formula  space group  case  method  result
CuBe<sub>2</sub>GaTe<sub>4</sub>  I-42m  -  r²SCAN+rVV10  total magnetic moment per atom 0.00 Bohr magnetons per atom
Fe<sub>3</sub>Al<sub>2</sub>Si<sub>4</sub>  Cmcm  (0 4 3) face, spin polarisation off  r2SCAN meta-GGA  γ<sub>surf</sub> 2.11 J/m^2
ferroelectric lithium metatantalate  R3c  -  r²SCAN with the gap of HSE06, with independent particles  Im(ñ) of the film at 365 nm 0.00; film RI at 365 nm 2.22
monoclinic lanthanum orthoborate  -  (0 0 1) face  r2SCAN meta-GGA  γ<sub>surf</sub> 0.67 J/m^2
HfSnO<sub>4</sub>  Pmma  -  HSE06 hybrid DFT  average volume per atom 12.3 Å³ per atom
ZnBeSe2  I-42d  -  r2SCAN meta-GGA  ρ<sub>calc</sub> 4.87 g/cm^3; decomposition energy (negative if stable) 10 meV/atom; atomisation energy per atom 3.47 eV atom⁻¹
B20 cobalt monosilicide  -  -  HSE06 hybrid DFT  calculated band gap 0.00 eV
Ti<sub>3</sub>AuO  Pm-3m  -  r2SCAN meta-GGA  average volume per atom 13.9 Å³ per atom
Ba<sub>2</sub>ThZrO<sub>6</sub>  C2/m  -  r2SCAN meta-GGA  incompressibility 134 GPa
CdSn<sub>2</sub>As<sub>2</sub>  R-3m  -  Eliashberg theory (on r²SCAN's linear response, with PBEsol's spin-orbit correction)  electronic heat capacity coefficient calculated with r2SCAN, after any correction for spin-orbit interaction 4.47 mJ/(mol K²); anisotropic Eliashberg T<sub>c</sub> (r2SCAN, with any spin-orbit correction) 0.6 K; electron-phonon coupling parameter λ<sub>el</sub>-ph 0.47; superconducting T<sub>c</sub> within the isotropic approximation to Eliashberg theory 0.6 K; clean-limit London penetration depth (r2SCAN, with any spin-orbit correction) 49 nm; r2SCAN superconducting coherence length in the clean limit, including any spin-orbit correction 1518 nm
BaCa6Mg6  Immm  -  linear response in PBEsol  electron-phonon coupling parameter λ<sub>el</sub>-ph 0.34
MgZn<sub>4</sub>Se<sub>5</sub>  I-4  -  r²SCAN+rVV10  total magnetic moment per atom 0.00 Bohr magnetons per atom